| Compound | System | Method | Remark | Energy change from the bare film (per O replaced by 2 F, taking up HF and giving off H2O, negative if favorable) [eV] |
|---|---|---|---|---|
| a free-standing (110) film of 4 cation layers cut from tetragonal (P42/nmc) Hf0.5Zr0.5O2 | indexed on a 3.6 × 3.6 × 5.2 Å cell, Hf and Zr in alternate planes, with 2 × (O replaced by 2 F) on each face per 26 Å² cell | r2SCAN+rVV10 | not checked against measurements; the film left that phase as it relaxed, and what it became depends on the search; the bare film was held to its symmetry | -3.226 |